Simulation summary

Compound	System	Method	⟨S²⟩(R = 0.4 Å)	⟨S²⟩(R = 0.45 Å)	⟨S²⟩(R = 0.5 Å)	⟨S²⟩(R = 0.6 Å)	⟨S²⟩(R = 0.7 Å)	⟨S²⟩(R = 0.8 Å)
an isolated pair of neutral Be and La atoms	lowest electronic state found, spin-unrestricted	scalar-relativistic r2SCAN	0.76	0.83	1.29	0.78	0.76	0.76